{"formula": "RhCuSe2", "sg": "R-3m", "xc": "r²SCAN", "compression modulus [GPa]": 90}
{"formula": "NbV3P6O24", "sg": "P1", "xc": "r²SCAN+U", "compression modulus [GPa]": 58}
{"formula": "Sc3AsP2", "sg": "P-3m1", "xc": "r²SCAN", "compression modulus [GPa]": 99}
{"formula": "Pd6GeSi2", "sg": "P-62m", "xc": "r²SCAN", "compression modulus [GPa]": 180}
{"formula": "HgC4N2H4Cl2", "sg": "C2/m", "xc": "r²SCAN+rVV10", "compression modulus [GPa]": 21}
{"formula": "YGe", "sg": "Pnma", "xc": "r²SCAN", "compression modulus [GPa]": 86}
{"formula": "C12H28N6NiS2", "sg": "P-1", "xc": "r²SCAN+rVV10", "compression modulus [GPa]": 12}
{"formula": "MnPd4Au4", "sg": "I4/mmm", "xc": "r²SCAN", "compression modulus [GPa]": 162}
{"formula": "Zr2Rh3Al", "sg": "P63/mmc", "xc": "r²SCAN", "compression modulus [GPa]": 185}
{"formula": "Ca3PdCu", "sg": "P21/m", "xc": "r²SCAN", "compression modulus [GPa]": 38}
{"formula": "Ag5BaS4", "sg": "P-1", "xc": "r²SCAN+rVV10", "compression modulus [GPa]": 29}
{"formula": "C12H22ClNO4", "sg": "P2_1", "xc": "r²SCAN+rVV10", "compression modulus [GPa]": 15}
{"formula": "manganese(II) fluorosulfate", "sg": "P-3", "xc": "r²SCAN+U+rVV10", "compression modulus [GPa]": 20}
{"formula": "SrGe2P2", "sg": "R-3m", "xc": "r²SCAN+rVV10", "compression modulus [GPa]": 58}
{"formula": "Co6Mn5As", "sg": "Immm", "xc": "r²SCAN", "compression modulus [GPa]": 205}
{"formula": "PdSr3Ba6", "sg": "R-3m", "xc": "r²SCAN", "compression modulus [GPa]": 10}